DFT results

Crystal, Symmetry, Theory, Electronic DOS at the Fermi energy [per eV per atom]
Zr₂TiNbO, P4/mmm, DFT-r2SCAN, 0.75